{"formula": "Ac3O4Br", "sg": "P4/mmm", "xc": "r²SCAN+D4", "remark": "doubtful: it includes the strain energy of another functional's geometry", "ΔHf [eV atom⁻¹]": -3.55}
{"formula": "BaGeTeO6", "sg": "P-6c2", "xc": "r²SCAN", "ΔHf [eV atom⁻¹]": -1.96}
{"formula": "NaICl2", "sg": "R-3m", "xc": "GGA-PBEsol", "ΔHf [eV atom⁻¹]": -0.95}
{"formula": "MgGeO3 ilmenite", "expt.": "MgGeO3 (phase not stated): formation enthalpy = -1208.3 kJ/mol (298 K)", "xc": "r²SCAN+D3(BJ)", "remark": "doubtful: it includes the strain energy of another functional's geometry", "ΔHf [eV atom⁻¹]": -2.40}
{"formula": "BaZn2Pb3S6", "sg": "C2/m", "xc": "GGA-PBEsol", "ΔHf [eV atom⁻¹]": -0.73}
{"formula": "MnZn5", "sg": "Cmmm", "xc": "PET-OMat-S (machine-learned potential)", "ΔHf [eV atom⁻¹]": -0.02}
{"formula": "Ga6SbAs5", "sg": "Cm", "xc": "AM05", "remark": "doubtful: it includes the strain energy of another functional's geometry", "ΔHf [eV atom⁻¹]": -0.17}
{"formula": "Cu2ZnSnSe3Te", "sg": "Cm", "xc": "TM", "remark": "doubtful: it includes the strain energy of another functional's geometry", "ΔHf [eV atom⁻¹]": -0.25}
{"formula": "NiAs-type BeTe", "sg": "P6_3/mmc", "xc": "RPA@r²SCAN", "ΔHf [eV atom⁻¹]": 0.01}
{"formula": "Mg3AuZn2", "sg": "P4/mmm", "xc": "vdW-DF3-opt2", "remark": "doubtful: it includes the strain energy of another functional's geometry", "ΔHf [eV atom⁻¹]": -0.27}
{"formula": "SrBiF5", "sg": "C2/c", "xc": "r²SCAN", "ΔHf [eV atom⁻¹]": -3.30}
{"formula": "Sn2CGe", "sg": "P3m1", "xc": "PET-MAD-S 1.6 (machine-learned potential)", "ΔHf [eV atom⁻¹]": 0.62}
{"formula": "VMo2", "sg": "C2/m", "xc": "HSE", "ΔHf [eV atom⁻¹]": -0.14}
{"formula": "ZrSn3Te8", "sg": "P2/m", "xc": "OFR2", "remark": "doubtful: it includes the strain energy of another functional's geometry", "ΔHf [eV atom⁻¹]": -0.26}
{"formula": "RbIrS2", "sg": "R3m", "xc": "RPA@r²SCAN", "ΔHf [eV atom⁻¹]": -0.88}
{"formula": "LuAgO2", "sg": "P6_3/mmc", "xc": "SevenNet-l3i5 (machine-learned potential)", "ΔHf [eV atom⁻¹]": -2.36}
{"formula": "Ba3NF3", "sg": "P2_1/m", "xc": "PET-MAD-S 1.6 (machine-learned potential)", "ΔHf [eV atom⁻¹]": -2.92}
{"formula": "TaNi2", "sg": "I4/mmm", "xc": "AM05", "remark": "doubtful: it includes the strain energy of another functional's geometry", "ΔHf [eV atom⁻¹]": -0.34}
{"formula": "Mo3W3Pt2", "sg": "R32", "xc": "GGA-PBEsol", "ΔHf [eV atom⁻¹]": -0.07}
{"formula": "NbTaMo4", "sg": "Cmm2", "xc": "optB88-vdW", "remark": "doubtful: it includes the strain energy of another functional's geometry", "ΔHf [eV atom⁻¹]": -0.07}
{"formula": "TiTaNiAu", "sg": "P4mm", "xc": "GGA-PBEsol", "ΔHf [eV atom⁻¹]": -0.35}
{"formula": "SrZrPbO5", "sg": "P-1", "xc": "BLYP", "remark": "doubtful: it includes the strain energy of another functional's geometry", "ΔHf [eV atom⁻¹]": -2.45}
{"formula": "PdPbF6", "sg": "R-3m", "xc": "GGA-PBEsol", "ΔHf [eV atom⁻¹]": -1.73}
{"formula": "Hf2NbAlC4", "sg": "Pmmm", "xc": "r²SCAN", "ΔHf [eV atom⁻¹]": -0.61}
{"formula": "Cs3LaLu2S6", "sg": "Cm", "xc": "GGA-PBEsol", "ΔHf [eV atom⁻¹]": -1.86}
{"formula": "Ta2W4Mo", "sg": "R-3m", "xc": "r²SCAN", "ΔHf [eV atom⁻¹]": -0.13}
{"formula": "WVPd4", "sg": "P4/mmm", "xc": "SOGGA", "ΔHf [eV atom⁻¹]": -0.18}
{"formula": "SnVS3Se", "sg": "P3m1", "xc": "optB88-vdW", "remark": "doubtful: it includes the strain energy of another functional's geometry", "ΔHf [eV atom⁻¹]": -0.54}
{"formula": "MgZn2S2Te", "sg": "P3m1", "xc": "PET-OMat-S (machine-learned potential)", "ΔHf [eV atom⁻¹]": -0.85}
{"formula": "Nb2Al", "sg": "I4/mmm", "xc": "HSE", "ΔHf [eV atom⁻¹]": -0.22}
{"formula": "Ti2TaVC4", "sg": "R-3m", "xc": "LDA", "remark": "doubtful: it includes the strain energy of another functional's geometry", "ΔHf [eV atom⁻¹]": -0.77}
{"formula": "LaFCl2", "sg": "C2/c", "xc": "SevenNet-0 (machine-learned potential)", "ΔHf [eV atom⁻¹]": -3.06}